monoclinic Sn2OF2 (space group C2/m), gap: G0W0, wavelength: 589, thickness: 500 | r²SCAN | calculated Kane energy EP of the lowest direct interband transition: 2.26 eV
tetragonal Li2CaNiH4 (space group I-42m) | r²SCAN | calculated density: 2.57 g cm⁻³ | energy relative to competing phases: 81 meV/atom | E_coh per atom: 2.81 eV/atom
cubic TcCoAlSi (space group F-43m) | linear response in PBEsol | λep: 0.26
orthorhombic cadmium selenate (space group Pmn2_1) | HSE | calculated minimum direct energy gap: 4.35 eV
tetragonal HfZnAl2 (space group P4/mmm) | r²SCAN | bulk resistivity at room temperature: 6.3 μΩ cm
Ba2TaNb4O9 (space group P4/mmm) | PBEsol, at 300 K with vibrations | mean atomic volume at room temperature from the PBEsol functional with lattice vibrations: 13.24 Å^3/atom
δ-Pd2Al3 (space group P-3m1) | optB86b-vdW | net spin moment: 0.00 μ_B/atom
tetragonal NaBeP (space group P4/nmm) | GW (G0W0@r2SCAN) | calculated Eg: 2.74 eV
α-manganese arsenide (space group P6_3/mmc) | GGA-PBE | net spin moment: 1.43 μ_B/atom; vs experiment: saturation moment per atom = 1.7 μB (NiAs type, 0 K)
stibioclaudetite (SbAsO3) (space group P21/c) | r2SCAN, on the structure from r2SCAN+rVV10, of the electrons alone, at long wavelengths | refractive index n (r2SCAN): 2.069 | r2SCAN birefringence: 0.212
Mg3B5C (space group P-62m) | r2SCAN, from the optical spectrum | intraband plasma frequency: 5.68 eV
Ta3SiC2S4 (space group P-3m1) | r2SCAN+rVV10 | cell volume per atom: 15.6 Å^3/atom
kyawthuite (bismuth antimonate) (space group C2/c) | a fit to the RPA's screening (on r2SCAN's bands) | range-separation parameter μ: 1.38 Å⁻¹
trigonal Cs2Na2HgSe2 (space group P3m1) | r²SCAN | E_form: -0.98 eV/atom
rhombohedral caesium germanium chloride | r2SCAN+rVV10 | cell volume per atom: 30.8 Å^3/atom
rhombohedral Tl2CaO2 (space group R-3m) | a calculation of effective masses (r2SCAN on HSE06's structure, without spin-orbit coupling) | effective hole mass mh* along the direction of smallest mass: 0.71 m₀ | mh* along the heaviest direction: 1.13 m₀ | splitting between the top two valence bands at the VBM: 1.01 eV | minimum interband spacing to the next-higher band over near-edge electron states: 0.33 eV | minimum splitting between the top two valence bands near the VBM: 0.57 eV | direction-averaged effective mass of electrons or holes, whichever is heavier (r2SCAN): 0.94 m₀
tetragonal Na2InAlTe4 (space group I-42m) | r2SCAN+rVV10 | calculated Eg: 1.32 eV
rhombohedral Sr3Pd2Bi2S (space group R-3m) | r²SCAN | RMS Fermi velocity vF,rms: 5.47 10⁵ m/s | middle plasma frequency divided by the lowest: 9.8
hexagonal HgPbBi (space group P-6m2) | r²SCAN | cell volume per atom: 30.1 Å^3/atom
orthorhombic IrIn3 (space group Pnma) | r²SCAN | E_form: -0.27 eV/atom
Ti2AlC MAX phase | r2SCAN+rVV10 | E_form: -0.80 eV/atom
rock-salt barium monoxide | r2SCAN with independent particles and G0W0's gap, at long wavelengths | long-wavelength birefringence in the independent-particle approximation: 0.000 | long-wavelength refractive index (IPA): 1.88; vs experiment: refractive index = 1.98 (at 589 nm, made by fusion)
orthorhombic NdOsRhB2 (space group Fdd2) | PET-OMat, Reuss's bound at 300 K (on a structure that the potential relaxed and DFT didn't) | bulk modulus in the Reuss approximation at room temperature computed with a machine-learned force field: 191 GPa
hexagonal Th2ZnSi3 (space group P-6m2) | r²SCAN | net spin moment: 0.00 μ_B/atom